Calculated properties

ωB97M-V/SMD//B3LYP-D4 with no outer waters gives the monocation [Cd(CH2N5)(H2O)5]⁺ in water solution (distorted octahedral, singlet, ligand bound by 1 ring N; ligand, in any protonation state: 5-aminotetrazolate) a WBI(Cd–N_ring) of 0.19, a smallest Wiberg bond order among the Cd–OH2 bonds of 0.09 and a greatest Cd–Ow Wiberg index among the water ligands of 0.12. ωB97M-V/SMD//B3LYP-D4 with no outer waters gives aqueous-phase [Cd(C3H4N2)(H2O)5]2+ (octahedral, singlet, ligand bound by 1 ring N, protonated at ring N; ligand, in any protonation state: pyrazole) a WBI(Cd–N_ring) of 0.18, a smallest Wiberg bond order among the Cd–OH2 bonds of 0.08 and a greatest Cd–Ow Wiberg index among the water ligands of 0.11.